DFT results

| formula | system | theory | remark | result |
|---|---|---|---|---|
| clean (100) surface of TiN | O atom (bonded to C and Al, and to Ti of the surface) of intact adsorbed AlMe2(OiPr), adsorbate coverage of 0.86 per nm² | r²SCAN ΔSCF on r²SCAN+rVV10 geometries | not checked against measurements; the hole is probably overscreened in this small cell | core-level O 1s binding-energy shift (relative to O bonded to C and Al in gaseous AlMe2(OiPr), after adding the adsorbate-free surface's work function) -1.61 eV; final-state (screening) part of the O 1s shift (relative to O bonded to C and Al in gaseous AlMe2(OiPr), after adding the adsorbate-free surface's work function) -1.96 eV |
| amorphous multicomponent oxide with In, Ga and Zn cations in a mole ratio of 1:2:1 | O atom (neighbours Ga at 1.87 Å (which has 5 O), Zn at 1.92 Å (4 O), In at 2.04 Å (5 O); 2.71 Å from the defect) at an O vacancy (charge 0; the missing O was bonded to 1 In and 2 Ga; nearest metals In at 1.6 Å, Ga at 1.7 Å, Ga at 2.1 Å, Ga at 3.5 Å and Ga at 3.7 Å) | HSE06 ΔSCF on r²SCAN geometries | not checked against measurements; a learned potential made the glass | EB(O 1s) − ⟨EB(O 1s, defect-free film)⟩ -0.69 eV |
| clean Si-Co-Si trilayer-terminated CoSi2(111) | O atom (bonded to C, and to Si and Co of the surface) of intact adsorbed HCHO, adsorbate coverage of 0.91 per nm² | r²SCAN ΔSCF on r²SCAN+rVV10 geometries | not checked against measurements | O 1s binding energy shift relative to O bonded to C in gas-phase HCHO (work function of the adsorbate-free surface added) -2.70 eV; initial-state contribution to the oxygen 1s chemical shift from oxygen bonded to carbon in HCHO vapour, corrected by adding the adsorbate-free substrate's work function 1.66 eV; O 1s BE shift due to final-state effects, referenced to O bound to C in HCHO vapor (WF of the adsorbate-free surface added to the BE) -4.36 eV |
| Al2O3/GaN(0001) stack | O atom (bonded to 3 Al at 1.75 to 2.05 Å; 2.9 Å from the defect's centre; 5.1 Å into the amorphous Al2O3 from the interface at the Ga face (0001) of GaN) at an O vacancy (charge 0; 3.6 Å into the amorphous Al2O3 from the interface at the Ga face (0001) of GaN) in a stack | r²SCAN ΔSCF on HSE06 geometries | atoms' shifts narrowly missed their lab check; one small model of the interface; the glass has partly ordered | O 1s binding energy shift with respect to the same atom without the defect -0.37 eV |
| amorphous multicomponent oxide with In, Ga and Zn cations in a mole ratio of 1:3:2 | O atom (neighbours Ga at 1.85 Å (which has 4 O), Ga at 1.87 Å (4 O), Zn at 2.14 Å (3 O), Zn at 2.31 Å (4 O); 2.53 Å from the defect) at an O vacancy (charge 0; the missing O was bonded to 1 Ga and 3 Zn; nearest metals Zn at 1.4 Å, Ga at 1.6 Å, Zn at 2.0 Å, Zn at 2.0 Å and Ga at 3.1 Å) | r²SCAN ΔSCF | not checked against measurements; a learned potential made the glass | EB(O 1s) − ⟨EB(O 1s, defect-free film)⟩ 0.50 eV |
| a-InGaZnO4 | O atom (neighbours Ga at 2.02 Å (which has 5 O), In at 2.08 Å (5 O), In at 2.10 Å (5 O), Zn at 2.40 Å (5 O); 2.55 Å from the defect) at an O vacancy holding one H (charge -1; as H on metal; the missing O was bonded to 1 In, 1 Ga and 1 Zn; nearest metals In at 1.6 Å, Ga at 1.7 Å, Zn at 2.5 Å, Zn at 2.7 Å and Ga at 3.7 Å) | r²SCAN ΔSCF | not checked against measurements; a learned potential made the glass; metals trap two of the electrons, and in HSE06 such forms are almost never as stable as charge +1; without the cell's charged background, about 0.2 eV higher per unit of positive charge | EB(O 1s) − ⟨EB(O 1s, defect-free film)⟩ -0.50 eV |
| hydroxylated m-HfO2(-111) slab with 2.3 singly coordinated and 2.3 bridge-bonded OH groups per nm² of surface | O atom (in C2H6HfO2; bonded to C and Hf) of the adsorbed product of the step O-H* + O-Hf(OMe)3* → (O)2Hf(OMe)2* + MeOH (earlier: Hf(OMe)4 monomer binds at O-H and loses OMe as MeOH), adsorbate coverage of 0.76 per nm² | HSE06 ΔSCF on r²SCAN+rVV10 geometries | not checked against measurements; the product may have lower forms | O 1s binding energy shift relative to O bonded to C and Hf in gas-phase Hf(OMe)4 -0.23 eV |
| amorphous ternary oxide containing indium and zinc in a mole ratio of 1 to 3 | O atom (of a hydroxyl; neighbours Zn at 1.96 Å (which has 4 O), Zn at 2.06 Å (4 O), In at 2.27 Å (6 O); H at 1.007 Å; 1.01 Å from the defect) at interstitial H (charge -1; as a hydroxyl; nearest metals In at 2.3 Å, Zn at 2.4 Å, Zn at 2.6 Å, In at 2.7 Å and Zn at 2.7 Å) | LAK ΔSCF on r²SCAN geometries | a learned potential made the glass; it may ionize in a larger cell; metals trap two of the electrons, and in HSE06 such forms are almost never as stable as charge +1; without the cell's charged background, about 0.2 eV higher per unit of positive charge | EB(O 1s) − ⟨EB(O 1s, defect-free film)⟩ 1.89 eV |
| amorphous Ga-Zn oxide (Ga:Zn = 1:1) | O atom (neighbours Ga at 1.87 Å (which has 4 O), Ga at 1.90 Å (5 O), Zn at 1.96 Å (4 O)), defect-free, quenched sample 2 | LAK ΔSCF on r²SCAN geometries | not checked against measurements; a learned potential made the glass | EB(O 1s) − ⟨EB(O 1s, defect-free film)⟩ -0.48 eV |
| amorphous In-Ga-Zn oxide (In:Ga:Zn = 3:1:2) | O atom (neighbours Ga at 1.85 Å (which has 5 O), Zn at 1.97 Å (4 O), Zn at 2.02 Å (4 O), In at 2.25 Å (4 O); 2.87 Å from the defect) at an O vacancy (charge 0; the missing O was bonded to 2 In and 1 Ga; nearest metals In at 1.5 Å, In at 1.6 Å, Ga at 2.9 Å, Ga at 3.1 Å and In at 3.4 Å) | r²SCAN ΔSCF | not checked against measurements; a learned potential made the glass; it may ionize in a larger cell; includes a lasting rearrangement of the glass | EB(O 1s) − ⟨EB(O 1s, defect-free film)⟩ -0.13 eV |
| MgO | oxygen–magnesium divacancy (V_O–V_Mg), charge -2, atom: O with 5 Mg at 1.98 to 2.05 Å, 2.2 Å from the defect | HSE06 ΔSCF on r²SCAN geometries | such values missed their lab check | O 1s binding energy shift with respect to the pristine bulk -1.43 eV |
| hydroxylated α-cristobalite SiO2(101) (single silanols, 4.9 OH/nm²) | O atom (in C12H15HfO; bonded to H and Hf; accepting 2 H bonds from O) of the adsorbed product of the step O-Hf(MeCp)2(OMe)* + H2O → O-Hf(MeCp)2(OH)* + MeOH (earlier: Hf(MeCp)2Me(OMe) binds at O-H and loses Me as CH4), adsorbate coverage of 0.61 per nm² | HSE06 ΔSCF on r²SCAN+rVV10 geometries | not checked against measurements; the product may have lower forms | ΔEB(O 1s) relative to O bound to 2 H in H2O(g) -2.49 eV |